First-principles data

At the HSE06 level, Co2SiGe2 (space group P-3m1) shows a lowest optical-branch frequency at the BZ center (negative for an imaginary mode) of 154.1 1/cm. According to LDA+SOC, damiaoite (In2Pt) has a lowest optical-branch frequency at the BZ center (negative for an imaginary mode) of 142.6 1/cm. At the r2SCAN level, LiCuGa2Se2S2 (space group C2) (-1.2% biaxial strain in the (010) plane) shows a lowest optical-branch frequency at the BZ center (negative for an imaginary mode) of 75.31 1/cm. At the LDA level, GaAlSb2 (space group Pmn21) shows a lowest optical-branch frequency at the BZ center (negative for an imaginary mode) of 40.66 1/cm. According to r2SCAN, Al3As2Sb (space group No. 44) has a lowest optical-branch frequency at the BZ center (negative for an imaginary mode) of 81.54 1/cm, a mean κ_lat (T = 300 K) of 48.89 W/(m K) and a lattice thermal conductivity (κ_xx + κ_yy + κ_zz)/3 at room temperature with one isotope per element of 50.01 W/(m K). At the HSE06 level, CuNiRhHf (space group No. 47) (-1.6% biaxial strain in the (001) plane) shows a lowest optical-branch frequency at the BZ center (negative for an imaginary mode) of 121.0 1/cm. At the r2SCAN level, WSrCd2O6 (space group No. 12) shows a lowest optical-branch frequency at the BZ center (negative for an imaginary mode) of 33.80 1/cm, an average electronic part of the relative permittivity of 4.854 and a long-wavelength refractive index n_∞ averaged over polarisation directions of 2.203. At the rVV10 level, ZrAs2O6F2 (space group No. 164) shows a lowest optical-branch frequency at the BZ center (negative for an imaginary mode) of -42.49 1/cm.